{"formula": "amorphous HfO2 with 6.7 OH/nm²", "case": "MoCl5 adsorbed on a full inhibitor layer of ethanol (bound by EtOH + OH* → C2H5O* + H2O; 5.9 per nm²), less one molecule per cell,, supercell area of 1.19 nm²", "xc": "optB88-vdW//r2SCAN+rVV10", "remark": "not checked against measurements; its electronic state is in doubt; one patch of a glass that a learned potential made; the adsorbed precursor has a lower state, perhaps behind a barrier", "molecular adsorption energy (negative if bound) [eV]": -0.91}
{"formula": "aqueous-phase Si–F scission of Si(OH)F2-F by the OH⁻ ion", "case": "3 additional explicit water molecules, 1 M etchant, associative mechanism", "xc": "ωB97M-V/SMD//B3LYP-D4", "remark": "this method missed its lab check", "Gibbs energy barrier at 25 °C (largest rise from the reactants or any minimum reached first) [kJ/mol]": 50.0, "log10 of the Eyring rate per bond in s⁻¹ (25 °C, 1 mol/L of etchant)": 4.0}
{"formula": "cation-codoped polar orthorhombic HfO2 containing La (6.25% of cation sites) and Ta (6.25% of cation sites)", "case": "zero stress, one Hf28La2Ta2O64 SQS supercell, coherent switching, oxygen moving across the cation planes, Pbcm pathway", "xc": "r2SCAN+rVV10", "remark": "this method missed its lab check; real films switch at far lower fields", "intrinsic coercive field from the path's steepest slope (forward) [MV/cm]": 17.5, "intrinsic coercive field from the path's steepest slope (backward) [MV/cm]": 16.8}
{"formula": "Cu3Al", "sg": "Pmmn", "case": "jump of one host Cu atom into a neighboring Cu vacancy, 2.56 Å jump with fractional vector -0.5, 0, -0.33, from the 4e Cu site to an equivalent one, with the a axis shorter than b", "xc": "RPBE + a wind-force scattering model", "remark": "the same calculation in r2SCAN missed its lab check", "electron-wind coefficient K, the wind's effective charge times the resistivity (negative if pushed along the electron flow) (current along the jump) [μΩ cm]": -69}